ThC2 (space group P42/mmc); r²SCAN; formation energy per atom -0.03 eV/atom; vs expt.: ThC2 (monoclinic, C2/c): formation enthalpy -122.2 kJ/mol (298 K)
Co3Sn3H (space group P-6m2); r²SCAN (remark: the magnetic order is undecided); magnetic moment 0.00 μB/atom
AuIn (space group P63/mmc); phonons alone in PBEsol, at 300 K; electron mean free path λ (300 K) 9.7 nm
Hg2O2·H2O (space group P21); r2SCAN+D4; formation energy per atom -0.66 eV/atom